Calculated properties

Si(100)-(2×1), with one Cl on each dimer atom versus amorphous SiO2 with 4.1 OH per nm², initial uptake of SiH4 with no inhibitor, precursor at 10 Pa / transition-state theory on rev-vdW-DF2//r2SCAN+rVV10 (no better than guessing on published processes) (remark: this method missed its lab check on sticking probabilities; first steps on ideal surfaces, not a film's selectivity; one patch of a glass that a learned potential made; the limits are for a further step that takes 1 s or no time; the slab has a lower form; this approach missed its lab check on selectivity) / lower limit of the log10 uptake rate ratio (Cl-terminated Si/SiO2) at 400 °C -9.7 / lower limit of the log10 uptake rate ratio (Cl-terminated Si/SiO2) at 500 °C -10.2 / lower limit of the log10 uptake rate ratio (Cl-terminated Si/SiO2) at 600 °C -10.5 / upper limit of the log10 uptake rate ratio, Cl-terminated Si vs. SiO2, at 400 °C -1.8 / upper limit of the log10 uptake rate ratio, Cl-terminated Si vs. SiO2, at 500 °C -1.4 / upper limit of the log10 uptake rate ratio, Cl-terminated Si vs. SiO2, at 600 °C -1.1